Simulation summary

Within rev-vdW-DF2, H$_{2}$ on the (110) surface of molybdenum precovered with 8.9 chlorine atoms per nm² (surface cell area 1.12 nm²) is found to have a net charge of the adsorbed species by Bader analysis of 0.00 e, a change in surface work function after adsorption of -0.03 eV and a highest harmonic vibrational frequency of the adsorbate of 4282 cm-1. Within r2SCAN+rVV10, atomic H on bare alpha-Al$_{2}$O$_{3}$(1$\bar{1}$02) (surface coverage 0.82 /nm²) is found to have a net charge of the adsorbed species by Bader partitioning of 0.55 e, a ΔE$_{vac}$ on adsorption of 0.26 eV and a size of the Hirshfeld-partitioned spin moment on the adsorbed species of 0.10 μ_B. Within r2SCAN+rVV10, B$_{2}$H$_{6}$ adsorbed on clean Si(100)-(2×2), primitive cell, buckled dimers (adsorbed as the whole molecule, 0.85 per square nanometre) (remark: at best metastable, as a reacted form is lower in r2SCAN+rVV10) is found to have a net charge of the adsorbed species by Bader partitioning of -0.04 e and a ΔE$_{vac}$ on adsorption of -0.37 eV. Within rev-vdW-DF2, RuH$_{2}$(PF$_{3}$)$_{3}$/Ru(0001) (remark: some starts fell apart, so it may be short-lived) is found to have a net charge of the adsorbed species by Bader analysis of -0.51 e, a work function change upon adsorption at one adsorbate per 1.59 nm² of 0.12 eV and a highest harmonic vibrational frequency of the adsorbate of 967 cm-1. atomic Ir adsorbed on Ir(211) precovered with 11.0 O per nm² (1.09 nm² cell) was studied in rev-vdW-DF2 (remark: the layer rearranges into a higher form than its reference, and a lower one may exist; an adsorbed state may be short-lived; the search may have missed a lower arrangement of the layer), where its net charge of the adsorbed species by Bader analysis equals 0.79 e, its change in surface work function after adsorption equals 0.52 eV and its highest harmonic vibrational frequency of the adsorbate equals 216 cm-1. Within r2SCAN+rVV10, iPrOH adsorbed on bare rutile SnO2(110) (adsorbed as the whole molecule, 0.78 per square nanometre) is found to have a net charge of the adsorbed species by Bader partitioning of 0.07 e and a ΔE$_{vac}$ on adsorption of -0.78 eV. atomic Cl adsorbed on α-cristobalite SiO2(101) with 4.9 single silanols per nm² (surface coverage 0.61 /nm²) was studied in r2SCAN+rVV10, where its net charge of the adsorbed species by Bader partitioning equals -0.16 e, its ΔE$_{vac}$ on adsorption equals 0.10 eV and its size of the Hirshfeld-partitioned spin moment on the adsorbed species equals 0.75 μ_B. RhCl(PF3) on I/Rh(111) at an I precoverage of 4.0 atoms/nm² (slab cell with a surface area of 1.01 nm²) was studied in rev-vdW-DF2, where its net charge of the adsorbed species by Bader analysis equals -0.40 e, its change in surface work function after adsorption equals 0.65 eV and its highest harmonic vibrational frequency of the adsorbate equals 799 cm-1. CH$_{3}$NHCH on Si-terminated MnP-type RhSi(011), axes b < a < c was studied in rev-vdW-DF2, where its net charge of the adsorbed species by Bader analysis equals -0.32 e, its work function change upon adsorption at one adsorbate per 1.58 nm² equals -0.62 eV and its highest harmonic vibrational frequency of the adsorbate equals 3203 cm-1. Within r2SCAN+rVV10, HCl adsorption on TiN(111) carrying a complete F overlayer in the positions of the next N plane (adsorbed as the whole molecule, 1.08 per square nanometre) (remark: an idealized termination) is found to have a net charge of the adsorbed species by Bader partitioning of 0.00 e and a Φ(with adsorbate) − Φ(without adsorbate) of 0.36 eV. Ni(CO) on the Ni/Si-terminated NiSi(111) surface at an initial Si adatom coverage of 13.0 nm⁻² (surface cell area 1.16 nm²) was studied in rev-vdW-DF2, where its net charge of the adsorbed species by Bader analysis equals -0.31 e, its change in surface work function after adsorption equals 0.19 eV and its highest harmonic vibrational frequency of the adsorbate equals 2015 cm-1. HfBr4 adsorbed on amorphous HfO2 with 6.7 OH per nm² (coverage 0.84 per nm², intact) was studied in r2SCAN+rVV10 (remark: one small patch, and a learned potential made the glass), where its net charge of the adsorbed species by Bader partitioning equals -0.10 e and its ΔE$_{vac}$ on adsorption equals 1.47 eV. TiCp adsorbed on Si/Ti-terminated C54-TiSi2(131) (axes a < b < c) was studied in rev-vdW-DF2, where its net charge of the adsorbed species by Bader analysis equals 0.60 e, its work function change upon adsorption at one adsorbate per 1.11 nm² equals -0.36 eV and its highest harmonic vibrational frequency of the adsorbate equals 3146 cm-1. SiFI adsorbed on Ru/Si-terminated CsCl-type RuSi(110) was studied in rev-vdW-DF2, where its net charge of the adsorbed species by Bader analysis equals 0.15 e, its work function change upon adsorption at one adsorbate per 0.97 nm² equals 0.36 eV and its highest harmonic vibrational frequency of the adsorbate equals 803 cm-1. Within r2SCAN+rVV10, TiCl$_{4}$ on a GaN(0001) slab with NH$_{2}$ on three out of four top Ga atoms and NH$_{3}$ on the others (adsorbed as the whole molecule, 0.95 per square nanometre) (remark: the slab has an unscreened polarization field) is found to have a net charge of the adsorbed species by Bader partitioning of -0.03 e and a ΔE$_{vac}$ on adsorption of 0.16 eV. TaCl5 adsorbed on bare cubic TaN(100), distorted (coverage 0.65 per nm², intact) was studied in r2SCAN+rVV10 (remark: the thin slab distorts; the surface is metastable, as it has a lower form), where its net charge of the adsorbed species by Bader partitioning equals -1.26 e and its Φ(with adsorbate) − Φ(without adsorbate) equals 1.32 eV.